r2SCAN+rVV10 gives the ordered In₀.₈₇₅Al₀.₁₂₅P(110) surface [#216] (In₃AlP₄ termination above P, from the bulk band edges) an ionization potential of 5.5 eV.
r2SCAN with HSE06 band edges gives Sc on Ga's site in Sc3GaO6 [R-3] (site 3b at 0 0 0.5, in the growth that favours it most) (remark: further charges may be stable) a formation energy with Fermi level in mid gap of 0.04 eV.
r2SCAN+rVV10 gives the Ba₄In₂Te₂S₅(101) surface [#127] (Ba termination above Te, from the bulk band edges) an ionization potential of 4.3 eV.
r²SCAN gives the (010) surface of Co3Si4 [C2/m] (ending in Co3Si4 over Co3Si4) a work function of 5.0 eV.